capacitor stack at 0 V (film: wurtzite Zn₀.₆₇Mg₀.₃₃O (0001), both electrodes: Ru (0001)), 8 cation planes thick, ordered alloy with zigzag chains of the rarer cation, hcp Ru strained to fit the film, abrupt single-domain model
functional: r2SCAN+rVV10
remark: not checked against measurements
minimum in-plane principal strain applied to the electrode to match the film (positive for tension): -0.2 %
major principal strain imposed on the electrode to fit the film (positive in tension): -0.2 %